Computed values

single Cu adatom on Al(111) with Zn in a quarter of its top layer by PBEsol (remark: not checked against measurements; the added element's arrangement is assumed) → lowest hopping diffusion barrier 0.182 eV, surface exchange barrier 0.015 eV
one adsorbed Au atom on an Ir(110) substrate by r2SCAN+rVV10 (remark: this method missed its lab check on barriers; the program warned about an electronic state; the slab's magnetism may be an artefact) → lowest hopping diffusion barrier 0.509 eV, hopping diffusion barrier E_hop along the next-easiest direction after the easiest 0.972 eV, surface exchange barrier 1.273 eV
a single Mn adatom on Au(100) by RPBE (remark: the same calculation in r2SCAN+rVV10 missed its lab check on barriers) → lowest hopping diffusion barrier 0.735 eV, surface exchange barrier 0.090 eV
H adatom on single-layer 1T-HfSe2 by rev-vdW-DF2 (remark: the same calculation in r2SCAN+rVV10 missed its lab check on barriers) → lowest hopping diffusion barrier 0.204 eV
single Si adatom on Si(100)-(2×1), with one Cl on each dimer atom by PBEsol (remark: the same calculation in r2SCAN+rVV10 missed its lab check on barriers; the adatom is metastable, as it's lower once it enters or rearranges the surface; it may sink or react before it hops) → lowest hopping diffusion barrier 0.548 eV, hopping diffusion barrier E_hop along the next-easiest direction after the easiest 1.632 eV
one adsorbed Os atom on an Zn(0001) substrate by PBEsol (remark: the same calculation in r2SCAN+rVV10 missed its lab check on barriers; the adatom is partly embedded, or the surface buckles under it) → lowest hopping diffusion barrier 1.105 eV
single adsorbed titanium atom on (110)-oriented copper strained 3% in biaxial tension by RPBE (remark: not checked against measurements; the adatom is metastable, as it's lower once it enters or rearranges the surface) → lowest hopping diffusion barrier 0.149 eV, hopping diffusion barrier E_hop along the next-easiest direction after the easiest 1.325 eV, surface exchange barrier 0.169 eV
single Cl adatom on the uncovered wurtzite ZnO(10-10) surface by HSE06//r2SCAN+rVV10 (remark: the same calculation in r2SCAN+rVV10 missed its lab check on barriers; the program warned about an electronic state) → lowest hopping diffusion barrier 0.258 eV, hopping diffusion barrier E_hop along the next-easiest direction after the easiest 0.349 eV
a single W adatom on Fe(100) by r2SCAN+rVV10 (remark: this method missed its lab check on barriers) → lowest hopping diffusion barrier 0.484 eV, surface exchange barrier 0.530 eV
a single Ta adatom on W(110) under 1.5% of biaxial compression by RPBE (remark: not checked against measurements) → lowest hopping diffusion barrier 0.699 eV
Zr_1 on clean TaC(100) by RPBE (remark: the same calculation in r2SCAN+rVV10 missed its lab check on barriers) → lowest hopping diffusion barrier 0.106 eV
single W adatom on Ta(110) with Ag in a quarter of its top layer by RPBE (remark: not checked against measurements; the added element's arrangement is assumed) → lowest hopping diffusion barrier 1.363 eV
Sb adatom on single-layer 1T-PtS2 by PBEsol (remark: the same calculation in r2SCAN+rVV10 missed its lab check on barriers; functionals disagree on its spin) → lowest hopping diffusion barrier 0.089 eV
C_1 on clean NiAl(110) by RPBE (remark: the same calculation in r2SCAN+rVV10 missed its lab check on barriers) → lowest hopping diffusion barrier 1.676 eV
Mn₁ on H-passivated diamond(111) (one H per top C atom) by HSE06//r2SCAN+rVV10 (remark: the same calculation in r2SCAN+rVV10 missed its lab check on barriers) → lowest hopping diffusion barrier 0.013 eV
one adsorbed Sn atom on an Zr(0001) substrate by r2SCAN+rVV10 (remark: this method missed its lab check on barriers; the slab's magnetism may be an artefact) → lowest hopping diffusion barrier 0.128 eV